DFT results

vdW-DF-C09 predicts that a (10-11)-oriented surface of Ir4Rh [R-3m] (9.3 Å thick film) has a vacuum work function of 4.98 eV.